Computed values

When CuSeF (C2/m) is calculated with r2SCAN+D3(BJ), the mean nearest-neighbour distance is 2.021 Å, the lattice parameter a is 5.229 Å and the average first-shell bond length around the Se site is 2.197 Å.
We ran v2-sregTM on SOBr2 (P2_1/m) and found that its electron effective mass m* is 1.97 m0.
We ran PET-OMat-S (machine-learned potential) on Y5AuIn4 (P4/mmm) and found that its single-crystal elastic constant C44 is 41.57 GPa, its Poisson's ratio ν_H in the Hill approximation is 0.300, its polycrystalline longitudinal sound velocity is 3.723 km s⁻¹, its polycrystalline shear wave velocity is 1.990 km s⁻¹ and its θ_D from the mean sound velocity is 223.3 K.
When Al8N3As4Sb (P3m1) is calculated with DFT-PBEsol, the mean atomic volume is 18 Å3/atom.
We ran DFT-PBEsol on Hf4NbC4 (I4/m) and found that its near-Fermi-level density of states (DOS, window half-width ≈ 0.2 eV) is 0.422 states/eV per atom.
When GdSH (P4/nmm) (at 2 GPa) is calculated with DFT-PBEsol, the ΔV/V is -2.166 %.
When γ-iron disilicide is calculated with DFT (LDA), the near-Fermi-level density of states (DOS, window half-width ≈ 0.2 eV) is 0.846 states/eV per atom and the average Fermi velocity is 4.274 10⁵ m/s.
When ZnSb2O6 (zinc antimonate) (C2/m) (at 10 GPa) is calculated with DFT-HSE06, the electron effective mass m* is 0.28 m0.